Simulation summary

Calculations on In2CO (#166) with LDA (remark: doubtful: it includes the strain energy of another functional's geometry) yield an E_f of -0.07 eV atom⁻¹.
Calculations on WMoO6 (Imma) (+1% biaxial strain in the (100) plane) with PET-OMAD-S (machine-learned potential) yield a volume per atom of 14.2 Å³/atom.
Calculations on ScNi2O4 (P-1) with PBE+U yield a magnetic moment of 0.14 μ_B/atom.
Calculations on Sr2TiSnO6 (Fm-3m) with MACE-MPA-0+D3(BJ) (machine-learned potential) yield an E_f of -2.94 eV atom⁻¹.
With PET-OMAD-S (machine-learned potential), we obtain for Mg3Ag13 (#99) a C44 of 51.62 GPa, a Poisson's ratio from the Hill-averaged bulk and shear moduli of 0.321, a polycrystalline P-wave velocity of 4.006 km/s, a transverse acoustic velocity vT in polycrystalline form of 2.057 km/s and a θD^el of 267.6 K.
With PBEsol, we obtain for Mg3Zn4O7 (#160) (R3m order with 43% unlike pairs) a relative energy vs. the R3m ordering with 29% heteroatomic pairs of -3.431 meV/atom.
Calculations on TiVO4 (P-421m) (+3% biaxial strain in the (100) plane) with PBEsol (remark: doubtful) yield an E(ε) − E(0) of 16.55 meV/atom.
With WC, we obtain for Zn2AsI (#160) a bulk elastic modulus of 35 GPa.
Calculations on Nb2GeS (#44) with PW91 (remark: doubtful) yield a near-Fermi-level density of states (DOS, window half-width ≈ 0.2 eV) of 0.197 states/eV per atom.
With LDA (VWN), we obtain for AlNbAs2Cl2 (#10) a theoretical Eg of 0.00 eV.
With HSE06, we obtain for LaAuO2 (#166) a theoretical Eg of 3.83 eV.
With PBE, we obtain for In2BAl3N6 (#8) (remark: doubtful: it includes the strain energy of another functional's geometry) an E_f of -0.63 eV atom⁻¹.
With PBE, we obtain for a two-dimensional (2D) nanosheet of indium monosulfide (on the lattice of InSe) a lowest Γ-point phonon frequency excluding acoustic modes (imaginary reported as negative) of 37.30 1/cm.
Calculations on In3GaPAs3 (#6) with PBEsol yield a minimum distance from In to its nearest neighbors of 2.532 Å and a maximum first-shell bond length around indium of 2.642 Å.
With PBEsol, we obtain for GaAlNP (Pmc21) an isotropic shear modulus μ (Hill approximation) of 65.89 GPa and an E_VRH of 167.6 GPa.
With PBE+D3(BJ), we obtain for SnMoSe4 (P-3m1) a near-Fermi-level density of states (DOS, window half-width ≈ 0.4 eV) of 0.279 states/eV per atom.